{"formula": "Σ9 (221) symmetric tilt grain boundary about the [1-10] axis in CsCl-type NiAl with Mn in place of Al", "case": "solute coverage 1.35 atoms/nm²", "xc": "RPBE", "remark": "not checked against measurements; a lower structure may exist", "E_seg at the most stable site vs. the same site type in bulk NiAl (negative if bound) [eV]": -0.13}